Computed values

Crystal; Space group; Theory; Result
La₂InSn₈; P4/mmm; r2SCAN meta-GGA; "5p-projected electron count per In site in the occupied bands 1.6; In 5p-band center vs. EF (occupied states) -3.81 eV; 5s-projected electron count per Sn site in the occupied bands 1.5; Sn 5s-band center vs. EF (occupied states) -6.85 eV; 5p-projected electron count per Sn site in the occupied bands 2.4; Sn 5p-band center vs. EF (occupied states) -2.63 eV"
Y₆AlSb₂; P6̄2m; r2SCAN+rVV10; "5p-projected electron count per Sb site in the occupied bands 3.9; Sb 5p-band center vs. EF (occupied states) -3.31 eV"
C₂H₄N₄O₂S₂; P2₁/c; r2SCAN+rVV10; "2p-projected electron count per N site in the occupied bands 3.7; occupied N 2p band centre relative to the VBM -4.85 eV; 3p-projected electron count per S site in the occupied bands 2.6; occupied S 3p band centre relative to the VBM -4.74 eV"
Na₂CoTe₂F; P3̄m1; r2SCAN meta-GGA; "3d-projected electron count per Co site in the occupied bands 7.9; Co 3d-band center vs. EF (occupied states) -2.12 eV; 5s-projected electron count per Te site in the occupied bands 1.8; Te 5s-band center vs. EF (occupied states) -11.93 eV; 5p-projected electron count per Te site in the occupied bands 4.5; Te 5p-band center vs. EF (occupied states) -3.61 eV"
Ba₂CaCu₄O₈; Cmmm; r2SCAN meta-GGA; "5p-projected electron count per Ba site in the occupied bands 5.9; Ba 5p-band center vs. EF (occupied states) -10.88 eV; 3d-projected electron count per Cu site in the occupied bands 9.2; Cu 3d-band center vs. EF (occupied states) -2.90 eV; 2p-projected electron count per O site in the occupied bands 5.2; O 2p-band center vs. EF (occupied states) -2.77 eV"
Ce₂O₂Te; I4/mmm; r2SCAN meta-GGA; "5d-projected electron count per Ce site in the occupied bands 1.4; occupied Ce 5d band centre relative to the VBM -4.91 eV; 4f-projected electron count per Ce site in the occupied bands 1.2; occupied Ce 4f band centre relative to the VBM -0.69 eV; 2p-projected electron count per O site in the occupied bands 4.7; occupied O 2p band centre relative to the VBM -5.00 eV"
ScMnGa; Imma; r2SCAN meta-GGA; "3d-projected electron count per Sc site in the occupied bands 1.9; Sc 3d-band center vs. EF (occupied states) -1.47 eV; 3d-projected electron count per Mn site in the occupied bands 5.6; Mn 3d-band center vs. EF (occupied states) -2.93 eV; 4s-projected electron count per Ga site in the occupied bands 1.2; Ga 4s-band center vs. EF (occupied states) -6.84 eV"
SrRhBN; P4/nmm; r2SCAN meta-GGA; "4d-projected electron count per Rh site in the occupied bands 8.3; Rh 4d-band center vs. EF (occupied states) -2.09 eV; 2p-projected electron count per B site in the occupied bands 2.0; B 2p-band center vs. EF (occupied states) -3.99 eV; 2p-projected electron count per N site in the occupied bands 4.4; N 2p-band center vs. EF (occupied states) -2.81 eV"
Sr₄MgFe₂O₆S₂; P4̄m2; r2SCAN meta-GGA; "3d-projected electron count per Fe site in the occupied bands 5.9; occupied Fe 3d band centre relative to the VBM -3.94 eV; 2p-projected electron count per O site in the occupied bands 5.2; occupied O 2p band centre relative to the VBM -2.85 eV; 3p-projected electron count per S site in the occupied bands 5.4; occupied S 3p band centre relative to the VBM -1.82 eV"
Au8In3Ge2; C2/m; r2SCAN meta-GGA; "5d-projected electron count per Au site in the occupied bands 9.6; Au 5d-band center vs. EF (occupied states) -4.63 eV; 5s-projected electron count per In site in the occupied bands 1.4; In 5s-band center vs. EF (occupied states) -5.35 eV; 5p-projected electron count per In site in the occupied bands 2.0; In 5p-band center vs. EF (occupied states) -3.90 eV"
Ba₂Au₂Sb; C2/m; r2SCAN+rVV10; "5p-projected electron count per Ba site in the occupied bands 6.0; Ba 5p-band center vs. EF (occupied states) -13.89 eV; 5d-projected electron count per Au site in the occupied bands 9.8; Au 5d-band center vs. EF (occupied states) -4.32 eV; 5s-projected electron count per Sb site in the occupied bands 1.8; Sb 5s-band center vs. EF (occupied states) -9.07 eV"
GdInI; P3̄m1; r2SCAN+rVV10; "5d-projected electron count per Gd site in the occupied bands 2.0; 4f-projected electron count per Gd site in the occupied bands 7.1; occupied Gd 4f band centre relative to the VBM -6.29 eV; 5s-projected electron count per In site in the occupied bands 1.0; occupied In 5s band centre relative to the VBM -6.16 eV; 5p-projected electron count per In site in the occupied bands 2.3"